Simulation summary

compound & symmetry & case & functional & result \\
\hline
strontium nickel tantalum oxide (Sr$_{2}$NiTaO$_{6}$) & I4/m, #87 & neutral vacant oxygen site (6-fold site), 40 atoms/cell & r²SCAN & average outward relaxation of the first-neighbor shell around the defect 0.131 Å; maximum change in position of a host atom 0.217 Å \\
K1 O3 Sb1 & Fd$\bar{3}$m, #227 & arsenic atom occupying an antimony lattice site, substituted fraction x = 1/8 & r2SCANh & theoretical widest gap in the density of states around E$_{F}$ 2.537 eV; theoretical E$_{gap}$ (HOMO-LUMO) 2.537 eV \\
strontium titanium fluoride (SrTiF$_{6}$) & Fm$\bar{3}$m, #225 & - & HSE06 & theoretical widest gap in the density of states around E$_{F}$ 7.017 eV; theoretical E$_{gap}$ (HOMO-LUMO) 7.017 eV \\
Y4Ag2ZnAl & R-3m & (10-10) surface, 4.4 Å film & PBEsol & DOS within ~0.2 eV of E$_{F}$ 1.081 states/eV per atom \\